DFT results

Calculations on nickel at the indium position (Ni_In) in cubic In2Ge2O7 (substituted fraction x = 1/8) with PBEsol yield a M_tot per cell of 3 μ_B and a maximum local spin moment of 1.783 μ_B. Calculations on vanadium at the tin position in dolomite-type BaB2SnO6 (substituted fraction x = 1/4) with AM05 yield a M_tot per cell of 1 μ_B and a maximum local spin moment of 0.941 μ_B.